First-principles data

## surface-bound CH4 on PtSi (011) in the b < a < c axis setting, Si-terminated
detailed balance with unit sticking on optB88-vdW//rev-vdW-DF2 results
remark: the same calculation in rev-vdW-DF2 missed its lab check on binding energies
log10 of the thermal desorption rate constant k_des in s⁻¹ at 200 °C: 11.1
log10 of the thermal desorption rate constant k_des in s⁻¹ at 300 °C: 11.2
log10 of the thermal desorption rate constant k_des in s⁻¹ at 400 °C: 11.3

## CH3 adsorbate on Ir(211)
detailed balance with unit sticking on RPBE//rev-vdW-DF2 results
remark: the same calculation in rev-vdW-DF2 missed its lab check on binding energies
log10 of the thermal desorption rate constant k_des in s⁻¹ at 200 °C: -5.9
log10 of the thermal desorption rate constant k_des in s⁻¹ at 300 °C: -2.0
log10 of the thermal desorption rate constant k_des in s⁻¹ at 400 °C: 0.7

## CH3NHCHCH2 adsorbate on the Co/Si-terminated CoSi(100) facet
detailed balance with unit sticking on rev-vdW-DF2 results
remark: this method missed its lab check on binding energies
log10 of the thermal desorption rate constant k_des in s⁻¹ at 200 °C: 0.1
log10 of the thermal desorption rate constant k_des in s⁻¹ at 300 °C: 3.3
log10 of the thermal desorption rate constant k_des in s⁻¹ at 400 °C: 5.5

## Rh(hfac)(CO)2 adsorbed on Rh(211), hfac: hexafluoroacetylacetonate
detailed balance with unit sticking on r2SCAN+rVV10//rev-vdW-DF2 results
remark: the same calculation in rev-vdW-DF2 missed its lab check on binding energies; the slab's lower magnetic state isn't used
log10 of the thermal desorption rate constant k_des in s⁻¹ at 200 °C: -31.8
log10 of the thermal desorption rate constant k_des in s⁻¹ at 300 °C: -23.1
log10 of the thermal desorption rate constant k_des in s⁻¹ at 400 °C: -17.1

## HfI3 adsorbed on the Si-terminated HfSi(210) surface (b < c < a)
detailed balance with unit sticking on optB88-vdW//rev-vdW-DF2 results
remark: the same calculation in rev-vdW-DF2 missed its lab check on binding energies
log10 of the thermal desorption rate constant k_des in s⁻¹ at 200 °C: -27.8
log10 of the thermal desorption rate constant k_des in s⁻¹ at 300 °C: -19.9
log10 of the thermal desorption rate constant k_des in s⁻¹ at 400 °C: -14.3

## CH2NH adsorbed on Ru(10-11)
detailed balance with unit sticking on rev-vdW-DF2 results
remark: this method missed its lab check on binding energies
log10 of the thermal desorption rate constant k_des in s⁻¹ at 200 °C: -7.9
log10 of the thermal desorption rate constant k_des in s⁻¹ at 300 °C: -3.4
log10 of the thermal desorption rate constant k_des in s⁻¹ at 400 °C: -0.3

## EtCpH adsorbed on Ni/Si-terminated NiSi(111), EtCpH: 1-ethylcyclopentadiene
detailed balance with unit sticking on optB88-vdW//rev-vdW-DF2 results
remark: the same calculation in rev-vdW-DF2 missed its lab check on binding energies
log10 of the thermal desorption rate constant k_des in s⁻¹ at 200 °C: -1.4
log10 of the thermal desorption rate constant k_des in s⁻¹ at 300 °C: 2.2
log10 of the thermal desorption rate constant k_des in s⁻¹ at 400 °C: 4.7

## NH3 adsorbate on the Al/Ir-terminated IrAl(110) facet
detailed balance with unit sticking on RPBE//rev-vdW-DF2 results
remark: the same calculation in rev-vdW-DF2 missed its lab check on binding energies
log10 of the thermal desorption rate constant k_des in s⁻¹ at 200 °C: 11.4
log10 of the thermal desorption rate constant k_des in s⁻¹ at 300 °C: 12.0
log10 of the thermal desorption rate constant k_des in s⁻¹ at 400 °C: 12.4